First-principles data

Task: estimate the r²SCAN+rVV10 result for Ba3Tl4O5 in R3m.
Answer: calculated minimum vertical gap between the valence and conduction bands 1.49 eV

Task: estimate the r²SCAN+rVV10 result for SnThNa2Se4 in P2/m.
Answer: calculated minimum vertical gap between the valence and conduction bands 1.46 eV

Task: estimate the hybrid DFT (HSE06) result for LuNaSe2 in R-3m.
Answer: calculated minimum vertical gap between the valence and conduction bands 3.95 eV

Task: estimate the hybrid DFT (HSE06) result for Hg2OF2 in C2/m.
Answer: calculated minimum vertical gap between the valence and conduction bands 2.67 eV